## InAlCl6, sheet
TM results
electron affinity: 3.7 eV

## MgMnP (P4/nmm), (100) surface, 3.7 Å film
DFT-HSE06 results
theoretical energy gap: 0.0 eV